Computed values

- Ag6SiO4(SeO4) (space group I41/amd, No. 141), neutral Ag monovacancy, Ag-rich: r2SCAN defect formation enthalpy ΔHf 0.7 eV
- MgNiGe (space group Pnma, No. 62): HSE06 theoretical energy band gap 0.0 eV
- magnesium nitride (space group Ia-3, No. 206): HSE06 theoretical energy band gap 2.8 eV [observed: band gap = 2.8 eV (anti-bixbyite)]
- yttrium chromite (space group Pnma, No. 62): HSE06 cell volume per atom 11 Å^3/atom
- GaBF4 (space group I-42m), (001) surface: r2SCAN surface formation energy 0.1 J/m²
- TaCu (space group P4/nmm, No. 129), (103) surface: r²SCAN+rVV10 work function φ 4.5 eV
- Ni4Al (space group P4/mmm, No. 123): r2SCAN largest site-resolved magnetic moment 0.93 Bohr magnetons, saturation magnetisation μ_0M_s 0.37 T, unsigned degree of spin polarisation at EF 67 %, energetic preference for ferromagnetism over the lowest-lying alternative ordering 24 meV per magnetic atom
- ZnGaAlO4 (space group Cmcm, No. 63): HSE06 theoretical Eg (direct) 4.11 eV, theoretical Eg (with SOC) 4.09 eV
- YCoW2O8 (space group P1): r²SCAN+U cell volume per atom 12 Å^3/atom
- tetragonal platinum(II) oxide: PBEsol formation enthalpy -0.3 eV/atom [observed: formation enthalpy = -71.2 kJ/mol (298 K)]
- Sc2Mn3Co (space group Cmcm): r2SCAN modulus of rigidity 59 GPa, Young's modulus 143 GPa
- La2TiO5 (space group Pnma, No. 62): r2SCAN r2SCAN high-frequency relative permittivity 4.24
- palladium(II) selenide (space group P42/m, No. 84): HSE06 with spin-orbit coupling minimum direct gap minus fundamental gap from HSE06 with spin-orbit coupling 0.39 eV, HSE06 band gap reduction due to spin-orbit coupling -0.01 eV
- VCrGeC (space group P-3m1, No. 164): PBEsol density 6.96 g/cc, energy above the convex hull of competing phases 7 meV per atom, DOS at the Fermi level 0.79 per eV per atom
- strontium indium sulfide (space group Imma, No. 74), (211) surface: r2SCAN surface formation energy 0.2 J/m²
- Ho6TlGa2 (space group Immm, No. 71), (031) surface: r2SCAN surface formation energy 1.3 J/m²
- monoclinic zinc tungstate, Li-on-Zn substitution: the study of a defect (r²SCAN, against HSE06's band edges, with one trapped carrier's self-interaction removed) formation energy of the defect with the Fermi level at mid-gap, under growth conditions that favour it 0.39 eV
- LiSnTe2 (space group R-3m): r2SCAN formation enthalpy -0.6 eV/atom
- NdGa (space group Cmcm, No. 63): r²SCAN+rVV10 modulus of rigidity 33 GPa, Young's modulus 83 GPa
- Ba2MnZn2As2O2 (space group I4/mmm, No. 139), (105) surface: r2SCAN r2SCAN E_ads(NH3, molecular) -0.66 eV
- Bi4As2S3 (space group P-3m1), interstitial As: a hydrogen-like model (on r²SCAN+rVV10's band mass) (remark: a hydrogen-like estimate) donor CTL below the CB minimum 0.00 eV, depth ΔE of the deepest defect level from the closer of Ec and Ev 0.01 eV
- In7AlSb8 (space group F-43m, No. 216), Ni-on-Al substitution: the study of a defect (r²SCAN+rVV10, against HSE06's band edges) formation energy of the defect with the Fermi level at mid-gap, under growth conditions that favour it 1.87 eV, formation energy of the defect on its preferred site (Fermi level at midgap, most favourable chemical potentials) 1.87 eV
- rubidium silver bismuth chloride (space group Fm-3m, No. 225): optB86b-vdW total magnetic moment per atom 0.0 μB/atom
- filled beta-Mn-type Mo3Pt2N: r2SCAN cell volume per atom 13 Å^3/atom